formula  space group  system  functional  remark  result
bcc W(110)/CsCl-type RuSi(110) interface  -  listed from the bottom up, matched at 11:6 surface cells, strained by up to 2.1%, each crystal's close-packed rows turned from the last one's by 9°  DFT (PBEsol)  the same calculation in r2SCAN missed its lab check; an idealized interface  work of adhesion between the lower W and the upper RuSi 4.33 J m⁻²
chlorine-on-oxygen substitutional defect in amorphous indium-gallium-zinc oxide (In:Ga:Zn molar ratio of 1:1:2)  -  at an O site originally bonded to Zn at 1.97 Å, In at 2.12 Å, In at 2.17 Å, In at 2.30 Å  HISS  a learned potential made the glass; not checked against measurements; one site in one model; includes a lasting rearrangement of the glass  V_O filling energy per ½Cl₂ (charge 0 vacant, +1 occupied, εF at the CBM, negative if energy is released) -1.38 eV; V_O filling energy per ½Cl₂ (charge +2 vacant, +1 occupied, εF at the CBM, negative if energy is released) -1.80 eV
vapor-phase abstraction reaction of MoF₆ with hydrogen atoms producing MoF₅ and HF  -  -  PW6B95-D3(BJ)//ωB97X-D3(BJ)  the same calculation in ωB97M-V missed its lab check on activation energies  enthalpy barrier at 298 K with respect to the free reactants on the doublet potential energy surface 21.0 kJ/mol
the gas-phase reaction SiCpMe3 → SiMe3 + Cp  -  -  PBE0-D3(BJ)  not checked against measurements  BDE_298 305.7 kJ/mol; reaction entropy ΔSr (298 K, 1 bar) 186 J/(mol K)
GaN (wurtzite), Sr content 4.17% and Zr content 4.17% of cation sites  -  stress-free, one quasi-random Ga44Sr2Zr2N48 cell, single domain  r2SCAN meta-GGA  not checked against measurements  e33 piezoelectric coefficient 0.91 C/m²; e31 piezoelectric coefficient -0.41 C/m²; e15 piezoelectric coefficient -0.30 C/m²; e31,f -0.69 C/m²
OSG network (SiCOH) of composition Si₃₀C₁₀O₅₅H₃₀ with a third as many CH3 groups as silicon atoms  -  reaction Si-CH3 + NH3 → Si-NH2 + CH4 of one molecule with one Si-CH3 bond, at one 1.83 Å bond picked for a low transition state, with the attacked Si bonded to 3 O and 1 C, and the leaving C to 3 H and 1 Si at angles of 110°, 111° and 112° to the bond  transition-state theory on r2SCAN+rVV10  not checked against measurements; the glass is a bond-switching model; no tunnelling or back reaction  decadic logarithm of the kinetic prefactor in s⁻¹ with the zero-point vibrational term at 25 °C 16.1; log10 of the first-order rate constant in s⁻¹ at 400 °C for a molecule adjacent to the bond 0.7; log₁₀ of the pseudo-first-order rate constant per bond in s⁻¹, in equilibrium with gas at 1 bar and 400 °C -9.1; decadic logarithm of the kinetic prefactor in s⁻¹ with the zero-point vibrational term at 400 °C 14.5; log10 of the first-order rate constant in s⁻¹ at 900 °C for a molecule adjacent to the bond 6.1; log₁₀ of the pseudo-first-order rate constant per bond in s⁻¹, in equilibrium with gas at 1 bar and 900 °C -2.9
4H-SiC  P63mc  Au on Si's site, 4H polytype, hexagonal (h) Si site, charge -1, 2 unpaired electrons, no free-carrier scattering, averaged over directions  r2SCAN + T-matrix and Boltzmann transport  this method missed its lab check on dopants that give free carriers; the defect's scattering is probably a little low; leaves out scattering by the defect's spin or reorientation; the force constants are rough; sensitive to a small gap between the defect's levels  lattice thermal conductivity κL (300 K, 1e17 defects/cm³) 419 W m-1 K-1; lattice thermal conductivity at 300 K for a defect concentration of 1 × 10¹⁸ cm⁻³ 372 W m-1 K-1; lattice thermal conductivity at 300 K for a defect concentration of 1 × 10¹⁹ cm⁻³ 242 W m-1 K-1; κ_latt(300 K) at a defect concentration of 1×10²⁰ cm⁻³ 87.5 W m-1 K-1
anatase polymorph of TiO₂  -  (100) film at -1% biaxial strain, space group Imma  DFT (PBEsol)  not checked against measurements  computed VBM–CBM gap 2.12 eV